When TaW3Se8 [P-6m2, hexagonal] (+0.8% biaxial strain in the (0001) plane) is calculated with r2SCAN+rVV10, the mean atomic volume is 21.4 Å3/atom.
When BeCd4S5 [R3m] is calculated with PET-OMat-S (machine-learned potential), the ΔHf is -0.64 eV per atom.
When ZnTiGa2 [P4/mmm, tetragonal] is calculated with PET-MAD-S 1.6 (machine-learned potential), the ΔHf is -0.40 eV per atom.
When Sn4C2TeSe [P-6m2] is calculated with GGA-PBEsol, the ΔHf is 0.56 eV per atom.